Relaxed structures from a DFT study of a Si vacancy near the interface of SiO2 on Si(001) (model 3)

They can include metastable forms and reference structures, such as a clean host or a free molecule. Learned potentials proposed many of the starting structures, and made any amorphous part.

A periodic cell (H12O138Si265), relaxed in HSE06:
415
Lattice="10.8886 10.8886 0 -10.8886 10.8886 0 0.5359 0.1607 30.0152" pbc="T T T"
O -8.071 8.179 0.176
O 2.815 8.174 0.175
O -2.575 2.696 0.289
O -2.566 13.578 0.272
Si 1.66 7.086 0.632
Si -6.955 9.302 0.646
Si 3.939 9.293 0.641
Si 4.408 15.003 0.644
Si 1.667 17.975 0.628
Si 1.295 12.142 0.734
Si -9.603 12.158 0.737
Si -6.481 14.992 0.658
Si -3.428 7.357 0.806
Si -1.738 9.09 0.761
Si -3.636 12.437 0.792
Si 7.241 12.446 0.808
Si -3.428 18.245 0.794
Si -1.746 19.983 0.755
Si -1.46 3.764 0.867
Si -1.444 14.639 0.851
Si 2.825 5.399 1.874
Si 2.826 16.292 1.867
Si -2.573 5.496 2.017
Si -5.312 8.19 1.962
Si 0.088 8.19 1.996
Si 5.58 8.183 1.958
Si -8.071 10.894 1.994
Si 2.828 10.888 1.994
Si -2.562 16.381 1.988
Si 0.084 19.078 1.98
Si -2.588 10.826 2.114
Si 8.295 10.825 2.113
Si -5.218 13.634 2.074
Si 5.659 13.647 2.077
Si 0.049 2.602 2.195
Si 0.053 13.478 2.189
Si 1.49 4.067 3.336
Si 4.224 6.743 3.28
Si -6.669 12.249 3.341
Si 4.22 12.249 3.343
Si 1.49 14.955 3.323
Si 4.214 17.633 3.277
Si -3.927 4.14 3.432
Si -1.175 6.772 3.404
Si -9.444 9.54 3.363
Si -4.051 9.548 3.42
Si 1.454 9.543 3.372
Si 6.839 9.54 3.419
Si -3.91 15.028 3.412
Si -1.174 17.655 3.386
Si -1.256 12.135 3.53
Si 9.63 12.131 3.527
Si -2.622 8.147 4.707
Si 2.85 8.123 4.656
Si -8.042 13.598 4.707
Si 2.843 13.603 4.697
Si -5.335 16.33 4.736
Si 0.16 16.292 4.742
Si 5.533 16.339 4.744
Si -2.618 19.023 4.697
Si 2.838 19.011 4.651
Si 0.159 5.402 4.753
Si 0.137 10.826 4.832
Si -5.367 10.905 4.776
Si 5.524 10.897 4.773
Si -2.602 13.6 4.769
Si 8.273 13.578 4.771
Si 0.129 21.701 4.829
Si -1.235 4.043 6.089
Si -3.997 6.816 6.089
Si 1.517 6.781 6.077
Si -6.731 9.49 6.063
Si -1.272 9.478 6.12
Si 4.175 9.485 6.074
Si -9.404 12.232 6.094
Si 1.494 12.249 6.098
Si 6.912 12.216 6.132
Si -3.982 12.255 6.116
Si -1.213 14.938 6.103
Si 4.196 14.942 6.085
Si -6.686 14.953 6.082
Si -3.964 17.68 6.091
Si 1.511 17.663 6.077
Si -1.27 20.341 6.12
Si -2.641 5.405 7.397
Si 0.116 8.115 7.427
Si -8.075 10.841 7.437
Si 2.835 10.865 7.43
Si -2.6 16.293 7.436
Si 0.107 18.981 7.444
Si 0.091 2.667 7.451
Si 2.851 5.415 7.46
Si 5.549 8.139 7.452
Si -5.353 8.187 7.465
Si 8.259 10.806 7.49
Si -2.616 10.88 7.467
Si -5.338 13.604 7.459
Si 0.129 13.585 7.479
Si 5.552 13.582 7.451
Si 2.855 16.308 7.457
Si -1.297 6.769 8.731
Si 1.443 4.046 8.77
Si 4.216 6.774 8.834
Si 1.462 9.51 8.765
Si -4.013 9.575 8.843
Si -6.719 12.226 8.764
Si -1.251 12.232 8.839
Si 4.224 12.19 8.789
Si 9.611 12.193 8.826
Si -3.956 14.946 8.813
Si 1.508 14.933 8.82
Si 6.913 14.941 8.794
Si -1.23 17.614 8.815
Si 4.206 17.675 8.825
Si 1.443 20.366 8.789
Si 6.914 9.421 8.879
Si 2.776 2.648 10.104
Si 0.022 5.388 10.066
Si -2.628 8.145 10.099
Si 2.814 8.165 10.132
Si 2.915 13.581 10.141
Si 5.546 10.831 10.186
Si 0.134 10.857 10.156
Si -5.371 10.986 10.213
Si -2.605 13.613 10.212
Si 8.226 13.557 10.177
Si -5.319 16.267 10.195
Si 0.145 16.283 10.179
Si 5.603 16.322 10.17
Si -2.633 18.851 10.236
Si 2.812 19.034 10.163
Si 0.06 21.678 10.162
Si 1.326 6.817 11.347
Si 4.09 4.047 11.435
Si -1.295 4.057 11.486
Si -3.926 6.802 11.528
Si 4.222 9.441 11.546
Si -1.309 9.517 11.452
Si -6.729 9.553 11.484
Si -9.452 12.167 11.471
Si 1.6 12.175 11.457
Si 4.264 14.95 11.524
Si 1.487 17.638 11.546
Si -1.305 20.288 11.515
Si 6.86 12.206 11.574
Si -4.063 12.411 11.631
Si -1.166 14.91 11.565
Si -3.901 17.4 11.713
Si 2.656 5.448 12.626
Si 0.045 2.632 12.766
Si 0.02 8.115 12.789
Si -5.321 8.221 12.786
Si 8.174 10.725 12.85
Si -2.692 10.887 12.77
Si 0.286 13.543 12.781
Si -2.559 5.446 12.922
Si 5.567 7.99 12.867
Si -8.141 10.811 12.878
Si 2.914 10.87 12.906
Si 2.939 16.325 12.878
Si 0.002 18.89 12.882
Si 5.567 13.635 12.988
Si -5.56 13.774 13.059
Si -2.505 15.924 13.229
Si 1.41 4.049 14.015
Si 4.086 6.609 14.036
Si 1.461 9.424 14.046
Si -1.22 12.219 13.956
Si 9.566 12.133 14.065
Si -4.017 9.551 14.198
Si 1.596 14.931 14.194
Si 4.294 17.778 14.193
Si 1.38 20.259 14.154
Si -1.204 6.801 14.332
Si 6.827 9.384 14.286
Si -6.825 12.197 14.253
Si 6.978 15.03 14.333
Si 4.202 12.273 14.374
Si -1.28 17.567 14.407
Si -6.021 15.405 14.926
Si -2.462 13.855 15.069
Si 0.039 10.765 15.297
Si 3.017 3.059 15.394
Si 2.863 8.125 15.386
Si 10.869 10.729 15.413
Si 8.398 13.546 15.514
Si 2.859 19.081 15.531
Si 0.297 5.388 15.56
Si -5.109 5.756 15.637
Si -2.658 8.217 15.599
Si -5.314 10.978 15.578
Si 0.302 16.292 15.587
Si 8.108 8.011 15.739
Si 5.591 10.877 15.656
Si 3.043 13.855 15.751
O 1.068 11.757 16.092
O -9.838 11.713 16.18
Si -3.578 12.272 16.613
Si -0.808 14.539 16.606
Si -0.736 3.655 16.72
Si 1.956 6.581 16.828
Si 4.015 9.577 16.811
Si -1.497 9.833 16.762
O 2.424 2.814 16.942
Si -6.828 9.691 16.864
Si 9.332 9.671 16.882
Si 7.277 12.027 16.909
Si 4.242 15.507 16.859
Si 1.854 17.463 16.904
Si 4.978 5.444 17.081
O -2.48 11.13 17.115
Si 0.951 2.108 17.164
Si -3.968 7.145 17.235
Si 0.776 12.914 17.188
O 2.283 13.529 17.22
O 3.381 5.87 17.315
H 3.004 10.473 17.435
O 8.33 10.867 17.409
O 3.062 16.497 17.438
Si 6.759 7.069 17.506
H -7.751 10.606 17.586
O -3.98 13.126 17.94
H -1.386 14.909 17.908
H -1.14 4.035 18.087
O 1.114 7.213 18.083
O -0.883 9.053 18.086
O 5.055 14.882 18.12
O 6.789 12.891 18.206
O -5.616 15.2 18.206
O 1.112 18.11 18.199
O -0.857 19.897 18.206
Si -5.478 8.572 18.368
Si 5.328 8.622 18.461
O 0.253 12.186 18.531
O 0.581 1.469 18.605
Si -0.233 7.737 18.812
O -3.296 4.473 18.87
O -1.301 6.503 18.863
Si 6.355 14.302 18.866
Si -4.4 14.377 18.868
O -1.284 17.386 18.995
Si -0.216 18.608 18.954
Si -2.859 6.04 19.092
O -3.14 15.366 19.131
O -4.854 9.836 19.236
O 5.884 9.949 19.253
Si -2.833 16.964 19.279
O -6.1 7.555 19.506
O 4.657 7.664 19.619
Si 0.144 1.349 20.15
Si 0.035 12.184 20.126
O 0.207 8.202 20.297
O -4.953 13.847 20.268
O 5.887 14.03 20.373
O 0.23 19.095 20.427
O -1.543 12.127 20.536
O 9.426 12.154 20.455
O -3.089 6.308 20.695
Si -5.204 10.401 20.721
O -10.121 10.845 20.718
O 0.711 10.825 20.711
O 0.703 13.538 20.662
O 0.71 2.679 20.832
Si 5.668 10.497 20.76
O -6.238 11.64 20.769
O 4.651 11.74 20.84
O -7.554 13.895 20.934
O -3.056 17.304 20.859
O 3.29 13.944 20.992
Si -6.27 7.668 21.117
Si 4.583 7.774 21.233
Si -6.122 13.206 21.166
Si 4.737 13.304 21.238
Si 0.063 9.459 21.299
O 7.096 11.011 21.277
O -3.83 10.934 21.356
O 1.598 15.899 21.432
Si 0.092 20.407 21.36
O 1.701 5.02 21.452
O -5.892 9.187 21.545
O -1.523 9.71 21.532
O 3.098 18.162 21.479
Si 1.91 3.403 21.61
O 3.074 7.38 21.646
O 5.026 9.285 21.636
O 9.396 9.795 21.565
Si -2.267 11.143 21.613
Si 8.654 11.232 21.56
Si 1.81 14.281 21.56
O -5.3 6.671 21.929
O 5.557 6.74 21.986
Si -3.801 6.119 22.146
Si -3.85 17.057 22.247
Si 2.361 17.005 22.33
Si 2.381 6.134 22.404
O -3.842 4.575 22.649
O 0.771 9.144 22.706
O -5.634 13.43 22.693
O -3.909 15.485 22.65
O 5.221 13.492 22.768
O 0.781 20.13 22.785
O 8.768 11.893 23.024
O 1.768 2.854 23.116
O -2.092 11.756 23.088
O 1.569 13.723 23.052
O 3.488 16.174 23.139
O 3.526 5.303 23.183
O -3.091 6.979 23.325
O 1.38 17.665 23.418
O 1.342 6.715 23.488
O -3.201 17.881 23.475
Si -4.666 14.381 23.572
Si 6.239 14.428 23.607
H 2.012 14.13 23.8
H 2.169 3.303 23.863
Si 0.682 8.117 23.943
Si 0.677 19.015 23.945
O -0.839 7.821 24.321
O -0.849 18.657 24.251
O -3.642 13.432 24.378
O 7.22 13.456 24.44
Si -2.781 12.072 24.503
Si 8.12 12.111 24.479
Si 3.973 5.114 24.709
Si -2.276 7.243 24.7
O -5.538 15.175 24.681
O 5.372 15.288 24.671
Si 3.937 16.018 24.669
Si -2.266 18.14 24.764
O -3.716 10.811 24.948
O 7.233 10.809 24.92
O 1.427 8.741 25.214
O 2.77 15.09 25.319
O 1.363 19.571 25.278
O 2.772 4.238 25.364
O 4.146 6.557 25.385
O 4.045 17.462 25.363
O -2.129 5.841 25.513
O -1.575 12.326 25.545
O 9.35 12.345 25.499
O -2.108 16.736 25.567
O -2.96 8.365 25.655
O 8.023 8.406 25.735
O -5.465 8.83 25.758
O 5.495 8.83 25.765
Si -4.019 9.557 25.937
Si 6.929 9.583 25.948
H -8.037 10.626 25.911
H 2.887 10.663 25.946
O 0.772 2.697 26.177
O 0.765 13.57 26.157
Si 2.18 9.476 26.437
Si -6.359 7.661 26.456
Si 4.589 7.672 26.466
Si -8.743 9.461 26.454
Si -0.724 2.243 26.639
Si 2.044 3.571 26.643
Si 2.037 14.453 26.612
Si -0.722 13.118 26.654
O -1.527 3.619 26.973
Si -1.91 5.199 26.984
O 3.265 8.406 27.039
O -1.51 14.499 27.004
Si -1.902 16.076 27.029
O -7.661 8.4 27.072
O 3.116 13.511 27.35
O -3.971 10.175 27.441
O 6.945 10.227 27.439
O -7.76 13.505 27.357
O 5.299 15.032 27.435
O -5.599 15.051 27.451
O 1.625 4.764 27.633
O -5.509 6.827 27.567
O 5.415 6.85 27.604
O 1.097 9.941 27.552
O 1.613 15.663 27.582
O 1.087 20.857 27.569
O -0.701 6.022 27.71
O -3.288 5.376 27.802
O -5.507 12.338 27.773
O 5.354 12.33 27.779
O -3.284 16.237 27.84
O -0.708 16.909 27.764
O -0.518 12.063 27.876
O 10.339 12.077 27.865
Si -6.313 13.711 28.038
Si 4.562 13.712 28.033
Si -4.859 16.334 28.138
Si 6.024 16.329 28.109
Si -4.738 11.111 28.515
Si 6.146 11.122 28.52
Si 0.568 5.518 28.588
Si 0.145 10.75 28.577
Si 11.009 10.775 28.58
Si 0.588 16.392 28.588
O -0.957 9.728 29.201
O 9.912 9.746 29.198
O 1.374 6.707 29.325
O -5.791 10.188 29.33
O 5.108 10.168 29.322
O 1.402 17.578 29.317
H -3.169 7.256 29.392
H -3.178 18.162 29.379
O -3.673 11.797 29.507
O 7.191 11.821 29.522
O -0.006 4.453 29.647
O -6.479 14.006 29.621
O 4.395 14.02 29.612
O 0.045 15.308 29.645
O -5.103 16.226 29.742
O 5.79 16.225 29.717
H 2.386 2.365 29.78
H 2.388 13.241 29.776
O -9.953 11.246 29.889
O 0.97 11.212 29.883

A periodic cell (H12O138Si265, charge -1, net moment 1 μB), relaxed in HSE06:
415
Lattice="10.8886 10.8886 0 -10.8886 10.8886 0 0.5359 0.1607 30.0152" pbc="T T T"
O -8.075 8.189 0.17
O 2.811 8.185 0.172
O -2.579 2.706 0.283
O -2.569 13.587 0.269
Si 1.657 7.096 0.63
Si -6.958 9.311 0.643
Si 3.936 9.302 0.639
Si 4.403 15.007 0.643
Si 1.664 17.984 0.626
Si 1.284 1.28 0.734
Si 1.291 12.158 0.735
Si -6.479 14.997 0.662
Si -3.433 7.371 0.798
Si -1.74 9.099 0.758
Si -3.638 12.444 0.792
Si 7.24 12.454 0.806
Si -3.43 18.256 0.797
Si -1.746 19.992 0.759
Si -1.466 3.773 0.866
Si -1.449 14.649 0.852
Si 2.822 5.408 1.871
Si 2.823 16.301 1.865
Si -2.578 5.511 2.007
Si -5.315 8.201 1.96
Si 0.084 8.2 1.993
Si 5.577 8.195 1.959
Si -8.072 10.906 1.99
Si 2.826 10.902 1.989
Si -2.565 16.391 1.99
Si 0.085 19.087 1.982
Si -2.588 10.835 2.113
Si 8.294 10.836 2.115
Si -5.217 13.641 2.077
Si 5.657 13.657 2.075
Si 0.043 2.609 2.192
Si 0.049 13.492 2.19
Si 1.485 4.077 3.334
Si -6.677 6.756 3.275
Si 4.219 6.754 3.28
Si -6.671 12.259 3.342
Si 4.216 12.263 3.34
Si 1.487 14.969 3.325
Si -3.93 4.159 3.422
Si -1.183 6.783 3.399
Si -9.443 9.553 3.362
Si -4.054 9.559 3.418
Si 1.449 9.557 3.367
Si 6.835 9.554 3.419
Si -3.912 15.039 3.414
Si -1.175 17.666 3.387
Si -1.259 12.147 3.53
Si 9.625 12.145 3.53
Si 2.839 19.024 4.65
Si 0.152 5.416 4.748
Si 2.843 8.139 4.651
Si -2.626 8.159 4.706
Si -8.045 13.61 4.705
Si 2.84 13.616 4.698
Si -5.338 16.343 4.735
Si 0.158 16.305 4.744
Si 5.53 16.353 4.742
Si -2.619 19.037 4.696
Si 0.134 10.839 4.832
Si -5.368 10.916 4.777
Si 5.52 10.914 4.771
Si -2.604 13.612 4.771
Si 8.268 13.605 4.763
Si 0.13 21.715 4.827
Si -1.237 4.059 6.09
Si -4 6.829 6.091
Si 1.507 6.798 6.071
Si -6.73 9.501 6.066
Si -1.278 9.492 6.119
Si 4.165 9.504 6.068
Si -9.402 12.243 6.095
Si -3.986 12.268 6.116
Si 1.488 12.264 6.098
Si 6.902 12.252 6.119
Si -6.69 14.966 6.08
Si -1.216 14.952 6.105
Si 4.19 14.96 6.084
Si -3.967 17.695 6.089
Si 1.512 17.679 6.075
Si -1.27 20.357 6.117
Si -2.645 5.42 7.401
Si 2.844 5.435 7.448
Si 0.108 8.13 7.428
Si 5.544 8.163 7.44
Si -8.071 10.854 7.442
Si 2.826 10.88 7.431
Si -2.603 16.31 7.435
Si 0.11 18.997 7.44
Si 0.095 2.683 7.45
Si -5.353 8.199 7.472
Si -2.62 10.894 7.469
Si 8.259 10.852 7.461
Si -5.34 13.619 7.459
Si 0.125 13.598 7.482
Si 5.538 13.601 7.456
Si 2.851 16.322 7.459
Si -1.3 6.783 8.738
Si 1.449 4.061 8.768
Si 4.206 6.793 8.816
Si 1.449 9.529 8.769
Si 6.905 9.487 8.831
Si -4.013 9.587 8.849
Si -6.712 12.237 8.769
Si -1.26 12.249 8.842
Si 4.2 12.215 8.798
Si 9.619 12.208 8.823
Si -3.961 14.964 8.812
Si 1.497 14.955 8.823
Si 6.907 14.954 8.797
Si -1.231 17.637 8.808
Si 4.203 17.687 8.831
Si 1.447 20.376 8.792
Si 2.794 2.673 10.106
Si 0.024 5.399 10.064
Si -2.629 8.159 10.113
Si 2.808 8.181 10.123
Si 0.117 10.872 10.166
Si 5.533 10.857 10.178
Si -5.361 11 10.225
Si -2.606 13.636 10.215
Si 2.879 13.593 10.161
Si 8.227 13.565 10.171
Si -5.318 16.309 10.175
Si 0.126 16.289 10.185
Si 5.594 16.33 10.178
Si -2.64 18.943 10.16
Si 2.811 19.042 10.175
Si 0.076 21.699 10.166
Si 1.332 6.824 11.344
Si 4.121 4.063 11.438
Si -1.291 4.058 11.481
Si -3.928 6.808 11.534
Si -1.315 9.531 11.475
Si 4.194 9.479 11.539
Si -6.721 9.561 11.492
Si -9.425 12.183 11.473
Si 1.536 12.212 11.495
Si 4.247 14.956 11.529
Si 1.474 17.644 11.548
Si -1.298 20.307 11.502
Si 6.861 12.217 11.568
Si -4.045 12.422 11.643
Si -1.225 14.97 11.586
Si -3.889 17.529 11.604
Si 2.668 5.455 12.618
Si 0.055 2.636 12.76
Si 5.555 8.029 12.826
Si 0.026 8.116 12.791
Si -5.319 8.223 12.801
Si 8.177 10.733 12.842
Si -2.692 10.897 12.808
Si 0.193 13.565 12.83
Si -2.557 5.441 12.918
Si -8.113 10.831 12.895
Si 2.874 10.886 12.91
Si 2.914 16.319 12.888
Si -0.01 18.898 12.886
Si 5.562 13.638 12.98
Si -5.516 13.794 13.066
Si -2.674 16.058 13.099
Si 1.433 4.043 14.004
Si 4.112 6.612 14.014
Si 1.461 9.407 14.073
Si 9.574 12.136 14.058
Si -1.268 12.216 14.064
Si 1.384 20.271 14.136
Si -4.013 9.544 14.225
Si 1.566 14.922 14.21
Si 4.284 17.771 14.188
Si -1.188 6.782 14.323
Si 6.822 9.388 14.272
Si -6.767 12.198 14.273
Si 6.973 15.03 14.327
Si 4.196 12.271 14.36
Si -1.327 17.546 14.354
Si -5.985 15.405 14.886
Si 0.036 10.741 15.329
Si -2.543 13.728 15.3
Si 3.044 3.059 15.385
Si 2.881 8.1 15.392
Si 10.87 10.722 15.411
Si 8.397 13.544 15.501
Si 2.834 19.062 15.516
Si 0.318 5.374 15.552
Si -5.113 5.755 15.637
Si -2.63 8.191 15.594
Si 5.585 10.874 15.641
Si -5.286 10.959 15.644
Si 0.227 16.252 15.586
Si 8.102 8 15.718
Si 3.047 13.842 15.741
O 1.087 11.739 16.092
O -9.842 11.693 16.201
Si -0.733 3.647 16.705
Si -0.796 14.476 16.687
Si 1.996 6.533 16.837
Si 4.028 9.562 16.809
Si -1.454 9.752 16.818
Si -3.507 12.142 16.786
Si 4.228 15.504 16.846
O 2.428 2.813 16.929
Si -6.841 9.65 16.855
Si 9.317 9.66 16.866
Si 7.269 12.024 16.89
Si 1.807 17.438 16.867
Si 5.02 5.389 17.046
Si 0.958 2.107 17.157
Si -3.946 7.129 17.232
Si 0.822 12.887 17.207
O 2.343 13.479 17.228
O 3.425 5.82 17.303
O -2.489 10.937 17.316
H 3.015 10.446 17.448
O 8.323 10.866 17.396
O 3.025 16.48 17.406
Si 6.766 7.038 17.494
H -7.755 10.552 17.608
H -1.23 14.881 18.037
H -1.139 4.026 18.07
O 1.173 7.101 18.138
O -0.801 8.944 18.099
O -3.966 12.965 18.133
O 5.04 14.894 18.12
O -5.566 15.097 18.12
O 6.767 12.886 18.185
O 1.098 18.104 18.176
O -0.88 19.886 18.197
Si -5.476 8.544 18.354
Si 5.337 8.591 18.454
O 0.326 12.122 18.548
O 0.597 1.498 18.618
Si -0.179 7.64 18.847
O -3.301 4.452 18.875
O -1.27 6.426 18.899
Si -4.386 14.32 18.893
Si 6.339 14.294 18.853
Si -0.226 18.598 18.936
O -1.285 17.37 18.997
Si -2.847 6.013 19.092
O -3.132 15.33 19.122
O -4.87 9.818 19.223
O 5.898 9.914 19.256
Si -2.832 16.929 19.265
O -6.084 7.526 19.503
O 4.649 7.645 19.617
Si 0.138 1.346 20.149
Si 0.063 12.129 20.131
O 0.236 8.129 20.336
O -4.995 13.937 20.323
O 9.416 12.135 20.442
O 5.877 14.011 20.362
O 0.229 19.087 20.409
O -1.52 12.069 20.525
O -3.097 6.299 20.692
Si -5.202 10.391 20.703
O -10.126 10.838 20.71
O 0.731 10.77 20.727
O 0.704 13.489 20.69
Si 5.67 10.471 20.756
O -6.207 11.653 20.758
O 4.653 11.715 20.835
O -3.059 17.268 20.849
O 0.677 2.665 20.874
O -7.586 13.859 20.977
O 3.287 13.916 21.001
Si -6.273 7.66 21.108
Si 4.582 7.753 21.228
Si -6.133 13.212 21.189
Si 4.738 13.279 21.232
Si 0.078 9.406 21.312
O -3.817 10.887 21.348
O 7.093 10.991 21.284
Si 0.091 20.394 21.344
O 1.595 15.869 21.436
O 1.69 5.003 21.479
O -5.918 9.187 21.528
O -1.509 9.662 21.54
O 3.096 18.139 21.465
Si 1.882 3.384 21.645
O 5.024 9.263 21.637
O 9.396 9.781 21.563
Si -2.254 11.097 21.602
Si 8.652 11.216 21.552
Si 1.809 14.251 21.571
O 3.075 7.359 21.654
O -5.301 6.681 21.942
O 5.556 6.72 21.982
Si -3.805 6.115 22.142
Si -3.85 17.036 22.239
Si 2.36 16.985 22.32
Si 2.388 6.115 22.419
O -3.85 4.57 22.642
O 0.779 9.115 22.729
O -5.647 13.413 22.724
O -3.908 15.471 22.666
O 5.229 13.471 22.762
O 0.783 20.114 22.769
O 8.774 11.883 23.015
O -2.088 11.728 23.073
O 1.579 13.708 23.072
O 3.491 16.162 23.133
O 1.735 2.852 23.157
O 3.54 5.284 23.189
O -3.089 6.968 23.325
O 1.382 17.65 23.409
O 1.364 6.693 23.521
O -3.199 17.873 23.461
Si -4.664 14.365 23.584
Si 6.239 14.416 23.598
H 2.022 14.131 23.811
H 2.153 3.304 23.892
Si 0.68 19.002 23.931
Si 0.688 8.091 23.966
O -0.845 18.644 24.243
O -0.834 7.789 24.335
O -3.631 13.415 24.376
O 7.229 13.452 24.431
Si -2.767 12.056 24.49
Si 8.128 12.108 24.47
Si 3.986 5.105 24.716
Si -2.279 7.227 24.702
O -5.528 15.162 24.7
O 5.37 15.27 24.666
Si 3.943 16.013 24.663
Si -2.267 18.133 24.751
O -3.701 10.798 24.948
O 7.242 10.809 24.919
O 1.418 8.723 25.242
O 2.771 15.097 25.323
O 1.364 19.562 25.265
O 2.779 4.241 25.377
O 4.16 6.553 25.385
O 4.059 17.459 25.352
O -2.144 5.823 25.515
O -1.556 12.319 25.527
O 9.36 12.346 25.488
O -2.116 16.731 25.56
O -2.957 8.352 25.659
O 8.026 8.403 25.723
O -5.461 8.831 25.756
O 5.501 8.83 25.765
Si -4.012 9.55 25.939
Si 6.936 9.582 25.944
H -8.042 10.619 25.901
H 2.891 10.65 25.94
O 0.776 2.701 26.185
O 0.77 13.576 26.157
Si -6.354 7.658 26.448
Si -8.746 9.452 26.443
Si 2.186 9.469 26.448
Si 4.599 7.67 26.466
Si -0.721 2.241 26.636
Si -0.718 13.115 26.643
Si 2.043 14.456 26.614
Si 2.049 3.573 26.653
O -1.53 3.611 26.977
Si -1.912 5.19 26.987
O 3.275 8.401 27.044
O -1.513 14.493 26.99
Si -1.9 16.071 27.02
O -7.661 8.392 27.06
O 3.123 13.509 27.345
O -3.967 10.174 27.441
O 6.951 10.226 27.436
O -7.755 13.505 27.364
O 5.303 15.033 27.433
O -5.595 15.054 27.455
O 1.63 4.767 27.642
O -5.504 6.827 27.56
O 5.428 6.851 27.604
O 1.115 9.947 27.568
O 1.624 15.661 27.593
O 1.084 20.847 27.559
O -0.699 6.019 27.701
O -0.7 16.905 27.744
O -3.285 5.372 27.813
O -5.501 12.341 27.77
O 5.36 12.332 27.775
O -3.276 16.233 27.843
O -0.517 12.062 27.866
O 10.339 12.069 27.857
Si -6.307 13.712 28.042
Si 4.567 13.712 28.031
Si -4.851 16.334 28.142
Si 6.026 16.329 28.11
Si -4.735 11.113 28.513
Si 6.151 11.123 28.518
Si 0.568 5.523 28.588
Si 0.148 10.756 28.58
Si 11.014 10.772 28.575
Si 0.59 16.396 28.586
O -0.956 9.734 29.196
O 9.918 9.748 29.2
O 1.368 6.718 29.321
O -5.792 10.192 29.324
O 5.111 10.171 29.316
O 1.397 17.587 29.314
H -3.178 7.277 29.383
H -3.177 18.174 29.38
O -3.672 11.801 29.506
O 7.195 11.823 29.52
O -0.009 4.461 29.645
O -6.472 14.007 29.624
O 4.395 14.022 29.609
O 0.036 15.316 29.642
O -5.098 16.229 29.744
O 5.783 16.231 29.716
H 2.381 2.385 29.783
H 2.379 13.254 29.77
O 0.959 11.228 29.889
O -9.938 11.252 29.873
